Simulation summary

At the DD-PBE0 on HSE06 geometries level, the Mg_B-Mg_B complex in BN in F-43m, no. 216 (charge 0, spin 1, about C2v symmetry, nucleus: N with 2 B at 1.46 to 1.47 Å and 2 Mg at 1.86 Å, with the most spin) (remark: probably depends on the cell's size) shows a ¹⁴N Fermi contact hyperfine constant of 8.39 MHz, an axial part b of the ¹⁴N hyperfine interaction (A∥ = a_iso + 2b) of 13.9 MHz and a spin-up minus spin-down electron count in the atom's Voronoi cell of 0.528 electrons.